Compound; Case; Functional; Remark; Solute segregation energy, referenced to a substitutional site in bulk Mo (negative values favour segregation) [eV]
W-doped Σ5 (001) twist grain boundary in bcc Mo; solute at the Mo site with the most free volume, 1 atom per 0.99 nm²; r²SCAN; this method missed its lab check; 0.12